Calculated properties

At the rev-vdW-DF2 level, h-boron nitride (+1% uniaxial strain along [11-20]) shows a ΔE vs. the undeformed cell of 2.236 meV per atom and a uniaxial stress σ (positive in tension) of 8.195 GPa.
At the GFN1-xTB (tight binding) level, ZrGeSi4N8 [Pm] (-3.6% biaxial strain in the (001) plane, other dimensions held) shows a ΔE vs. the undeformed cell of 34.34 meV per atom and an average in-plane stress (tensile positive) of -13.66 GPa.
At the EAM (force field) level, Ta2W3 [#69] (+1% uniaxial strain along [100]) shows a ΔE vs. the undeformed cell of 1.344 meV per atom and a uniaxial stress σ (positive in tension) of 2.585 GPa.
At the MACE-MPA-0 (machine-learned potential) level, AlV [P-6m2] (+1.5% biaxial strain in the (0001) plane) shows a ΔE vs. the undeformed cell of 5.280 meV per atom and an average in-plane stress (tensile positive) of 3.765 GPa.
At the SevenNet-l3i5 (machine-learned potential) level, Pd3Ni3Mn2N2 [P4mm] (-1.6% uniaxial strain along [001]) shows a ΔE vs. the undeformed cell of 2.025 meV per atom and a uniaxial stress σ (positive in tension) of -3.384 GPa.
At the GGA-PBE level, Al2SbAs [R3m] (-2.4% biaxial strain in the (0001) plane, other dimensions held) shows a ΔE vs. the undeformed cell of 14.19 meV per atom and an average in-plane stress (tensile positive) of -3.684 GPa.
According to PET-OMat-S (machine-learned potential), Mn2SeTe [Cm] (-1% biaxial strain in the (010) plane) (remark: doubtful) has a ΔE vs. the undeformed cell of 0.864 meV per atom and an average in-plane stress (tensile positive) of -0.504 GPa.
At the PET-MAD-S 1.6+D3(BJ) (machine-learned potential) level, rock-salt GaN [Fm-3m] (+0.8% uniaxial strain along [111]) shows a ΔE vs. the undeformed cell of 0.894 meV per atom and a uniaxial stress σ (positive in tension) of 3.988 GPa.
According to PBE+D3(BJ), demicheleite-(Cl) (bismuth sulfochloride) (+4.5% uniaxial strain along [001]) has a ΔE vs. the undeformed cell of 1.377 meV per atom and a uniaxial stress σ (positive in tension) of 0.357 GPa.
At the GGA-PBE level, GeSi2N4 [#160] (+3% uniaxial strain along [0001]) shows a ΔE vs. the undeformed cell of 15.06 meV per atom and a uniaxial stress σ (positive in tension) of 17.48 GPa.
At the PET-OMat-S (machine-learned potential) level, antiperovskite Cr3GaN [#221] (+2% biaxial strain in the (001) plane) shows a ΔE vs. the undeformed cell of 9.538 meV per atom and an average in-plane stress (tensile positive) of 6.390 GPa.
According to GGA-PBE, Ge8SiC [#44] (+3.38% shear strain between [100] and [010]) has a ΔE vs. the undeformed cell of 2.898 meV per atom and a τ_shear of 1.305 GPa.
According to GGA-PBEsol, ordered Sn0.5Ge0.125Si0.375 [#25] (-2.4% biaxial strain in the (010) plane) has a ΔE vs. the undeformed cell of 10.96 meV per atom and an average in-plane stress (tensile positive) of -2.725 GPa.
At the WC level, ZnCd5Te6 [#157] (+2% biaxial strain in the (0001) plane) shows a ΔE vs. the undeformed cell of 6.158 meV per atom and an average in-plane stress (tensile positive) of 1.467 GPa.
According to r²SCAN, W7Mo [P-4m2] (+2% uniaxial strain along [110]) has a ΔE vs. the undeformed cell of 6.165 meV per atom and a uniaxial stress σ (positive in tension) of 5.916 GPa.
At the PET-OMAD-S (machine-learned potential) level, a 2D sheet of molybdenum diselenide (MoSe2) (+2% uniaxial strain in its plane, at right angles to a shortest lattice vector, other dimensions held) shows a ΔE vs. the undeformed cell of 4.236 meV per atom and a uniaxial membrane stress (negative in compression) of 2.143 N/m.
At the PET-OMat-S (machine-learned potential) level, PdNiZn2 [P4/mmm] (-1.6% uniaxial strain along [110]) shows a ΔE vs. the undeformed cell of -0.254 meV per atom and a uniaxial stress σ (positive in tension) of 1.093 GPa.
At the DFT-LDA level, ordered Sn0.5Ge0.5Se [#26] (-4.5% uniaxial strain along [100]) shows a ΔE vs. the undeformed cell of 10.16 meV per atom and a uniaxial stress σ (positive in tension) of -3.079 GPa.
According to PET-OMAD-S (machine-learned potential), ordered Ga1.5Al0.5O3 [#146] (-3% biaxial strain in the (0001) plane) has a ΔE vs. the undeformed cell of 25.69 meV per atom and an average in-plane stress (tensile positive) of -14.99 GPa.
According to MEAM (force field), PdCu5 [C2/m] (-0.8% biaxial strain in the (010) plane) has a ΔE vs. the undeformed cell of 1.044 meV per atom and an average in-plane stress (tensile positive) of -1.753 GPa.
At the MEAM (force field) level, Ni [Fm-3m] (-1.5% biaxial strain in the (111) plane, other dimensions held) shows a ΔE vs. the undeformed cell of 7.562 meV per atom and an average in-plane stress (tensile positive) of -7.718 GPa.
At the optB88-vdW level, Ge2Sb2Se5 [#8] (+1.6% biaxial strain in the (010) plane) shows a ΔE vs. the undeformed cell of 3.021 meV per atom and an average in-plane stress (tensile positive) of 1.003 GPa.
At the MACE-MPA-0+D3(BJ) (machine-learned potential) level, In2AlN3 [#156] (+2% biaxial strain in the (0001) plane, other dimensions held) shows a ΔE vs. the undeformed cell of 9.975 meV per atom and an average in-plane stress (tensile positive) of 5.549 GPa.
According to GGA-PBE, ordered Cu3Sn0.5Si0.25Ge0.25 [#42] (-2% biaxial strain in the (010) plane) (remark: doubtful) has a ΔE vs. the undeformed cell of 5.389 meV per atom.
At the MACE-MPA-0 (machine-learned potential) level, GaB5P6 [#8] (+1.5% biaxial strain in the (001) plane) shows a ΔE vs. the undeformed cell of 5.093 meV per atom and an average in-plane stress (tensile positive) of 4.118 GPa.
According to SevenNet-l3i5+D3(BJ) (machine-learned potential), Zr6TiGeO16 [#5] (-3.6% biaxial strain in the (001) plane, other dimensions held) has a ΔE vs. the undeformed cell of 41.13 meV per atom and an average in-plane stress (tensile positive) of -17.62 GPa.
According to GFN1-xTB (tight binding), ordered Ge0.7Si0.3 [#160] (+1% biaxial strain in the (11-20) plane, other dimensions held) has a ΔE vs. the undeformed cell of 2.457 meV per atom and an average in-plane stress (tensile positive) of 1.616 GPa.
At the GGA-PBEsol level, ordered Mg0.5Zn0.5O [#8] (-1% biaxial strain in the (001) plane) shows a ΔE vs. the undeformed cell of 1.614 meV per atom and an average in-plane stress (tensile positive) of -2.071 GPa.
At the SevenNet-0+D3(BJ) (machine-learned potential) level, tantalum nitride (TaN) [#109] (-2% biaxial strain in the (001) plane) shows a ΔE vs. the undeformed cell of 18.78 meV per atom and an average in-plane stress (tensile positive) of -14.06 GPa.
At the DFT-LDA level, CuAu-ordered GaAs0.5Sb0.5 [#115] (+4.5% uniaxial strain along [001]) shows a ΔE vs. the undeformed cell of 11.24 meV per atom and a uniaxial stress σ (positive in tension) of 3.370 GPa.
At the PET-OMat-S (machine-learned potential) level, ordered Ga0.25Al0.75P0.5As0.5 [#6] (+1% biaxial strain in the (001) plane) shows a ΔE vs. the undeformed cell of 2.106 meV per atom and an average in-plane stress (tensile positive) of 1.510 GPa.
According to PET-OMat-S (machine-learned potential), NaSb [#14] (-1.5% uniaxial strain along [100]) has a ΔE vs. the undeformed cell of -0.081 meV per atom and a uniaxial stress σ (positive in tension) of -0.028 GPa.